Computed values

r2SCAN meta-GGA run on Cs2KInCl4 in Cm finished: mean radius of the first coordination shell around the chlorine site = 3.175 Å
r2SCAN meta-GGA run on Sr2SnCl8 in C2/m finished: mean radius of the first coordination shell around the chlorine site = 2.706 Å
HSE06+D3 run on xenon(II) chloride (XeCl2) in I4/mmm (remark: doubtful: two programs disagree under rVV10) finished: mean radius of the first coordination shell around the chlorine site = 1.971 Å
DFT (PBEsol) run on Ag3HfCl7 in Cm finished: mean radius of the first coordination shell around the chlorine site = 2.417 Å
r2SCAN meta-GGA run on Cs2TiF2Cl4 in C2/m finished: mean radius of the first coordination shell around the chlorine site = 2.374 Å
rev-vdW-DF2 run on elemental chlorine (Cl) in P21/c finished: mean radius of the first coordination shell around the chlorine site = 2.058 Å
rVV10 run on GaNCl in C2/m finished: mean radius of the first coordination shell around the chlorine site = 2.703 Å
r2SCAN+D3(BJ) run on hexachlorobenzene (perchlorobenzene) finished: mean radius of the first coordination shell around the chlorine site = 1.710 Å